Simulation summary

Task: estimate the HSE06 result for CaIn₂As (space group P4/mmm, no. 123).
Answer: formation energy -0.44 eV per atom

Q: What does SevenNet-0 (machine-learned potential) give for BaBiSe₂F (space group P4/nmm, no. 129)?
A: The formation energy is -1.78 eV per atom.

Q: What does r2SCAN give for MnIrNiAl (space group Pmmm) (remark: doubtful: it relaxed to a cell whose proportions differ from the given one's by over 8%)?
A: The formation energy is -0.63 eV per atom.

Task: estimate the AM05 result for Ag8Pb (space group I4/mmm) (remark: doubtful: it includes the strain energy of another functional's geometry).
Answer: formation energy 0.04 eV per atom

Task: estimate the optB88-vdW result for Ta₆Sn₂As (space group P6̄2m, no. 189) (remark: doubtful: it includes the strain energy of another functional's geometry).
Answer: formation energy 0.10 eV per atom

Q: What does PBEsol give for TiNbInC (space group P-3m1)?
A: The formation energy is -0.65 eV per atom.

Q: What does WC give for Al4PAs3 (space group Amm2) (remark: doubtful: it includes the strain energy of another functional's geometry)?
A: The formation energy is -0.49 eV per atom.

Q: What does r2SCAN give for CaGe3Te4 (space group Pm)?
A: The formation energy is -0.46 eV per atom.